crystal  symmetry  system  functional  remark  result
In1 Ni2 Te1(010) surface  Pbcm  d_slab = 10.2 Å  HSE06 hybrid DFT  -  theoretical band gap 0.00 eV
Cu4 La5 Zn1(101) surface  P4/mmm  d_slab = 14.1 Å  DFT (PBEsol)  -  work function 3.33 eV
α-SnS  Pnma  Ni substituting for Sn, 1 in 16  r²SCAN+rVV10  doubtful: it includes the strain energy of another functional's geometry  substitution energy 1.19 eV
Ba1 Mn1 N3(100) surface  Cmcm  d_slab = 4.2 Å  DFT (PBEsol)  -  surface energy 1.00 J/m2
Co12 Ga1 Ge2 Nb8 Si1  P3m1  -  DFT (PBEsol)  -  volume 12.7 Å³/atom
H1 K1 Se3(001) surface  P-1  d_slab = 12.6 Å  HSE06 hybrid DFT  -  electron affinity 3.52 eV
Ga1 Y4 Zn3  R-3m  neutral vacant Y site (Va_Y) (next to 3 Ga and 5 Zn), supercell size: 32 atoms  HSE06 hybrid DFT  -  density of states within about 0.4 eV of the Fermi level 0.621 states/eV per atom
Pt6Ni5Al  C2/m  (100) surface, 19.4 Å film  BEEF-vdW  -  theoretical band gap 0.00 eV
ordered Ga₀.₇₅Al₀.₂₅N  P3m1  C-for-N substitution (C_N) (site 8 of 8), 4.17% C doping  r2SCAN meta-GGA  doubtful: the moment doesn't fit the electron count, so bands are partly filled on this k-mesh  net spin moment of the cell 0.870 μB; largest spin moment on one atom 0.249 μB
Ce1 Co1 Ge3(100) surface  I4mm  d_slab = 4.3 Å  DFT (PBEsol)  -  mean distance to the nearest neighbour 2.471 Å; distance between the film's outermost nuclei 2.852 Å; shortest distance between two atoms 2.327 Å
Ir1 Sb2(001) surface  P2₁/c  d_slab = 12.2 Å  CHGNet 0.3.0 (machine-learned potential)  -  surface energy 0.44 J/m2
Co2 Cu1 Ni2  -  slab cut parallel to the (10-10) plane, ≈8-Å-thick layer with the outermost Ni substituted by Pd, indices in the ordered crystal's lattice basis  HSE06 hybrid DFT  -  density of states within about 0.2 eV of the Fermi level 0.242 states/eV per atom; spin polarisation near the Fermi level -15.19 %; largest spin moment on one atom 2.248 μB